DFT results

| formula | symmetry | system | theory | substitutional energy [eV] |
|---|---|---|---|---|
| Cd3HgMg2S6 | Cm | As_S center (next to 3 Cd and 1 Mg), site fraction 1/18 | DFT-PBEsol | 2.63 |